- HoPtAu (P-62m, no. 189), (10-10) face: r2SCAN work function 3.34 eV
- LaMn2B6 (Immm), (101) surface: r2SCAN work function 3.33 eV
- MnCo2Al4 (R-3m, no. 166), (01-12) face: r2SCAN work function 4.15 eV
- ZrTiVMn3 (P63mc, no. 186), (21-30) face, without spin polarization: PBEsol work function 4.06 eV
- tungsten(VI) dioxydiiodide (WO2I2) (C2/c, no. 15), (100) face: r²SCAN+D4 work function 5.41 eV
- MnCoGa2 (P4/mmm, no. 123), (110) face: r2SCAN work function 4.64 eV
- 1T-cobalt disulphide, (0001) face, without spin polarization: r²SCAN+rVV10 work function 6.41 eV
- TiNb4Te2Se6 (P63/mmc, no. 194), (0001) face: PBEsol work function 3.66 eV